Simulation summary

At the rev-vdW-DF2 level, WTi₂S₆ [P-6m2] shows a density of states within about 0.2 eV of the Fermi level of 0.287 states/eV per atom.
According to PBEsol, CoNi3Mn2 [P3m1] has a density of states within about 0.2 eV of the Fermi level of 1.282 states/eV per atom, a spin polarisation near the Fermi level of -35.71 % and a largest spin moment on one atom of 1.621 μB.
At the LDA (VWN) level, tantalum(III) nitride [P6₃/mmc] (at 1.5 GPa) shows a density of states within about 0.2 eV of the Fermi level of 0.265 states/eV per atom and a mean Fermi velocity of 4.779 10⁵ m/s.
At the mBEEF level, Ni2CuGa [P4/mmm] shows a density of states within about 0.2 eV of the Fermi level of 0.302 states/eV per atom.
According to TM, CoPtCu₅ [R3m] (+2.4% biaxial strain in the (0001) plane) has a density of states within about 0.2 eV of the Fermi level of 0.485 states/eV per atom, a spin polarisation near the Fermi level of -28.78 % and a largest spin moment on one atom of 1.773 μB.
At the PBEsol level, WMoCo₆ [P-6m2] shows a density of states within about 0.2 eV of the Fermi level of 0.791 states/eV per atom, a spin polarisation near the Fermi level of -0.20 % and a largest spin moment on one atom of 0.323 μB.
At the PBEsol level, MoAl₈ [I4/mmm] shows a density of states within about 0.2 eV of the Fermi level of 0.498 states/eV per atom.
According to TM, NbWPd8 [P4/m] has a density of states within about 0.2 eV of the Fermi level of 0.724 states/eV per atom.
According to PBEsol, Nb3MoRu2 [P4/mmm] (+2% biaxial strain in the (001) plane) (remark: doubtful) has a density of states within about 0.2 eV of the Fermi level of 0.833 states/eV per atom.
According to HSE06, TaVSi2As2 [P4mm] (+2.4% biaxial strain in the (110) plane) has a density of states within about 0.2 eV of the Fermi level of 0.176 states/eV per atom, an energy relative to the unstrained cell of 21.53 meV/atom and a mean in-plane stress, positive in tension of 9.100 GPa.
According to r²SCAN, Li7Cu [Fmmm] has a density of states within about 0.2 eV of the Fermi level of 0.411 states/eV per atom, a shear modulus (Hill average) of 5.53 GPa, a Young's modulus (Hill average) of 15.10 GPa, a Poisson's ratio (Hill average) of 0.365, a longitudinal speed of sound in a polycrystal of 4.434 km/s and a transverse speed of sound in a polycrystal of 2.043 km/s.
At the r²SCAN level, TaNb₄Ru₅ [P2/m] (+1.6% uniaxial strain along [001]) shows a density of states within about 0.2 eV of the Fermi level of 0.614 states/eV per atom and a uniaxial stress, positive in tension of 3.705 GPa.
According to LDA+SOC, MoTa2Se3Te3 [P3m1] has a density of states within about 0.2 eV of the Fermi level of 0.555 states/eV per atom.
According to LDA, Cr₈Ru [I4/mmm] has a density of states within about 0.2 eV of the Fermi level of 1.027 states/eV per atom.
According to r²SCAN, Ru₉Pt [P-6m2] (+1.8% shear strain between [1-100] and [11-20]) has a density of states within about 0.2 eV of the Fermi level of 0.849 states/eV per atom, an energy relative to the unstrained cell of 2.512 meV/atom and a shear stress of 3.292 GPa.
According to WC, Pd₇PbP₂ [I4/mmm] (-1.2% biaxial strain in the (001) plane) (remark: doubtful) has a density of states within about 0.2 eV of the Fermi level of 0.427 states/eV per atom.